DFT results

Formula & Space group & Case & Theory & Result \\
\hline
BaHf2O6Sr & P4/mmm, #123 & - & PBEsol & theoretical VBM–CBM gap 3.54 eV \\
AlCuRu & F-43m, #216 & +1.5% biaxial strain in the (111) plane & RPBE & average volume per atom 15.6 Å3/atom \\